Task: estimate the r²SCAN result for Gd2Mo4O15 (space group P-1).
Answer: electron density-of-states effective mass 8.2 m0, conduction band effective density of states N_c at 300 K 5.8e+20 per cm³, energy offset of the next same-spin conduction band 0.27 eV, effective mass of a hole (m*_h) 18 m0, valence band DOS mass 9.1 m0 and effective valence band density of states (300 K) 6.8e+20 per cm³